Simulation summary

formula, space group, functional, remark, mixing enthalpy with respect to Cc Cd2MgS3 and Cc Cd2ZnS3 [meV/atom]
Cd4MgZnS6, P1, DFT (LDA), doubtful: it includes the strain energy of another functional's geometry, 2.617